Calculated properties

Task: estimate the DFT (PBE) result for AgTaO<sub>3</sub> (P4/mbm).
Answer: average electronic part of the relative permittivity 6.854 and n<sub>avg</sub> (long-wavelength limit, mean over directions) 2.618